Q: What does r2SCAN give for GeIrLa (#109) (-0.8% uniaxial deformation along [001])?
A: The cell volume per atom is 22.7 Å3/atom.